BEEF-vdW (VASP) gives O/Rh(1 ML)/Ru(0001) (100 L O2 dosed at 300 K) a differential adsorption energy ΔE_diff of the last O adatoms of -1.59 eV and an average E_ads of O of -1.63 eV.
PET-MAD (a learned potential) gives Si migration along the Si¹⁺–Si¹⁺–O path at the Si(110)/SiO2 interface under -0.1% strain (model A, entry 61, Si–Si = 2.31 Å, ∠Si–O–Si = 150°) a formation energy with respect to the atom in crystalline silicon of 4.43 eV and a final-state energy relative to the initial state of the hop of -2.24 eV.
r²SCAN (VASP, on a learned potential's structure) predicts that oxygen diffusing via Si⁰–Si³⁺–O at the SiO2/Si(111) interface (model E, entry 50, Si–Si bond length 2.34 Å, Si–O–Si bond angle 136°) has a formation energy with respect to the atom in crystalline silicon of -0.79 eV.
r²SCAN (VASP, relaxed, cells: 2) gives the P dopant occupying Si site 4 in plane 2 of an amorphous Ti0.33Si0.67 contact to Si (1 Ti and 4 Si nearest neighbors, sample 2) an E_seg relative to the bulk of -0.44 eV, an electron SBH shift of -0.217 eV and a dopant-induced volume change of -2.42 Å3.
r²SCAN (VASP, on a learned potential's structure, cutoff ev: 450, mesh ang: 45, semicore: True) gives a Σ9(221) grain boundary in Mo a grain boundary energy per unit area of 2.297 J/m^2.
HSE06 (our DFT code, unrelaxed) gives substitutional B on Si site 2 of plane 3, with 4 Si nearest neighbors, in sample 10 of an amorphous Ti0.50Si0.50 contact to Si an E_seg relative to the bulk of -0.59 eV and an electron SBH shift of 0.729 eV.
kinetic Monte Carlo on r²SCAN (VASP) predicts that O on Pt(111) exposed to 1 L O2 at 450 K has a surface coverage of O atoms of 0.01 ML.
CCSD(T) (PySCF, basis: cc-pV(T+d)Z) predicts that the formation of H3C–SiH(NH2)–SiH3 from SiH(NH2) and H3C–SiH3 by insertion has a ΔEr of -140.84 kJ/mol.
HSE06+SOC predicts that substitutional Sb on Si site 4 of plane 3, with 4 Si nearest neighbors, in sample 2 of an amorphous Co0.50Si0.50 contact to Si has an E_seg relative to the bulk of -0.92 eV and an electron SBH shift of -0.740 eV.
DFT (r2SCAN) predicts that P for Si in plane 3 (site 1, with 2 Ge and 2 Si as neighbours) at a contact of amorphous Ti0.50(Si,Ge)0.50 on Si0.5Ge0.5, sample 3 has a dopant-induced volume change of 5.98 Å3, an E_res after dopant removal of -0.00065 eV and a size of the volume change retained after the dopant is taken out of 0.89 Å3.
HSE06+SOC gives B_Si at film site 1 (coordinated by 4 Ti and 3 Si) of the a-Ti0.50(Si,Ge)0.50/Si0.5Ge0.5 contact (sample 4) an E_seg relative to the bulk of -0.66 eV and an electron SBH shift of -0.027 eV.
HSE06 (our DFT code, free layers: 2, k points: 12, layers: 4) predicts that oxygen on a monolayer of Sc on Hf(0001) has an O adatom adsorption energy (1/4 ML) of -6.32 eV.
DFT (r2SCAN) predicts that the Se-for-Si substitution in layer 4 of a-Ti0.33(Si,Ge)0.67/Si0.5Ge0.5 interface sample 4 (site 1, NN: 1 Ge + 3 Si) has a dopant-induced volume change of 9.28 Å3, an E_res after dopant removal of 0.00089 eV and a size of the volume change retained after the dopant is taken out of 0.16 Å3.
r²SCAN (VASP, on a learned potential's structure, cutoff ev: 450, mesh ang: 32) gives a Σ5(310) GB in Cu with interstitial S at site 1 a segregation energy per defect of -0.73 eV.
r²SCAN (VASP, four layers) gives oxygen on a monolayer of Re on Ir on Pd(111) at -3.3% strain an O adatom adsorption energy (1/4 ML) of -3.28 eV and an adsorption energy E_ads of the O added between 1/4 and 1/2 ML of -3.23 eV.
r²SCAN (VASP, on a learned potential's structure, mesh: 2) predicts that the hydrogen jump along the Si⁰-Si¹⁺-O linkage (entry 29, Si-Si = 2.36 Å, Si-O-Si = 145°) in model H of a thick Si(001)-SiO2 interface with net charge +1 has an energy of formation relative to the atom in the silicon crystal and an identically charged host of -1.18 eV.